formula	symmetry	functional	shear modulus μ [GPa]	modulus of elasticity [GPa]	Poisson coefficient	D_calc [g/cm³]	incompressibility K [GPa]	universal elastic anisotropy (AU)
C₈H₈Br₂CdN₂S₂	P1̄	r²SCAN+rVV10	6.4	16.6	0.30	2.56	12.9	5.5